First-principles data

compound; case; method; remark; result
iPrOH adsorbed on amorphous HfO2 with 6.7 F per nm²; molecularly adsorbed at 0.84 per nm²; r2SCAN+rVV10; "one small patch, and a learned potential made the glass; the surface is metastable, as it has a lower form; a bond of the surface opens"; "Q_Bader(adsorbate), net 0.09 e; adsorption-induced vacuum level shift -0.70 eV"
amorphous Si₃N₄ functionalized with NH₂ (4.3/nm²) and NH (4.3/nm²); etch step (*N)2(*NH)SiF + HF(g) + HF(g) → (*N)(*NH)SiF2 + *NH + HF(g) (HF breaking the Si-N back bond (to *N), with a second HF as the proton's relay), cleavage of the 1.78 Å bond of the Si initially coordinated by F at 1.61 Å and N at 1.70, 1.78 and 1.82 Å, cell area 1.16 nm²; HSE06-D3(BJ)//r2SCAN+rVV10; "not checked against measurements; its edge-sharing tetrahedra may be unusually reactive; one patch of a glass that a learned potential made; one site of one small amorphous model; the surface is metastable, as it has a lower form"; "ΣE(isolated products) − ΣE(isolated reactants) -1.33 eV; energy of the adsorbed products relative to the separated reactants -1.83 eV"